Fe2CuAl2Ga (space group I4/mmm, tetragonal) was studied in DFT-PBEsol, where its enthalpy of formation equals -0.27 eV/atom.
Within DFT-HSE06, 2H-WSe2 (space group P63/mmc) (+3.38% shear strain between [11-20] and [1-100]) is found to have a calculated bandgap of 1.51 eV. Experiment gives unstrained WSe2 (layer-type, P63/mmc) a band gap of 1.2 eV.
Within SOGGA, PtAg3 (space group P63/mmc, hexagonal) (starting from the P63/mmc structure) is found to have a mean density of states in a window of roughly ±0.2 eV centred on E_F of 0.297 states/eV per atom and a relative energy vs. the I4/mmm polymorph of 183.8 meV atom⁻¹.
Sc6PtS2 (space group P-62m, hexagonal) was studied in DFT-PBEsol, where its elastic stiffness coefficient c33 equals 128.7 GPa, its elastic stiffness coefficient c44 equals 64.44 GPa, its Voigt-Reuss-Hill Poisson ratio ν_VRH equals 0.308, its longitudinal wave velocity of the polycrystalline aggregate equals 5.249 km/s, its polycrystalline shear wave velocity equals 2.765 km/s and its elastic-constant Debye temperature T_D equals 348.8 K.